| crystal | symmetry | case | method | calculated energy gap [eV] | lab value |
|---|---|---|---|---|---|
| Fe4Ni5 | I4/mmm | (100) surface, 15.0 Å film | HSE06 hybrid DFT | 0.0 | - |
| PtS2 | R-3m | - | evGW0@r2SCAN | 1.7 | PtS2 (P-3m1): band gap = 0.95 eV |